First-principles data

monoclinic VB2O4(1 1 0) surface [#15], terminated by O over B, from the bulk band edges by r2SCAN+U -> ionisation energy 5.27 eV
trigonal Sb4SiTe7(0001) surface [#164], terminated by Te over Sb, Te and Si, from the bulk band edges by hybrid DFT (HSE06) -> ionisation energy 4.54 eV